Simulation summary

* reaction Ru(acac)2(CO)2* → Ru(CH3C(O)CHC(CH2)O)(acac)(CO)2* + H* on Ru(0001) precovered with 1.9 acac per nm², 1.59 nm² cell, acac: acetylacetonate: harmonic transition-state theory on RPBE//rev-vdW-DF2 (remark: may be too fast, as any rise to the separated fragments isn't counted; the reactant is unbound in this method, so this means little) log10 of the forward rate constant in s⁻¹ (200 °C) 10.6, log10 of the forward rate constant in s⁻¹ (300 °C) 11.0, log10 of the forward rate constant in s⁻¹ (400 °C) 11.2